Simulation summary

| Compound | Symmetry | Case | Method | Remark | Result |
|---|---|---|---|---|---|
| dizirconium silicide | I4/mcm, #140 | Ga_{Si}, 1 in 8 | PBE | doubtful: it includes the strain energy of another functional's geometry | substitution energy E_sub 1.0 eV |
| ScGeBiTe₄ | R3m, #160 | 2D sheet, 1 layer | HSE06 | doubtful | EA 3.6 eV |
| Nb₂CO₂Se | P2₁, #4 | - | PBEsol | - | cell length a 5.890 Å; cell length b 5.114 Å; c-axis lattice parameter 6.548 Å |
| germanium(II) telluride | - | (112̄0)-oriented film, about 13 Å thick, with Pb for the outermost Ge | PBE | - | EA 3.7 eV |